Computed values

gaseous GeBr2⁺ (doublet, cation of: dibromogermylene) was studied in ωB97X-D3(BJ), where its Ge-Br distance (center to ligand) equals 2.217 Å and its Br-Ge-Br angle equals 121 degrees.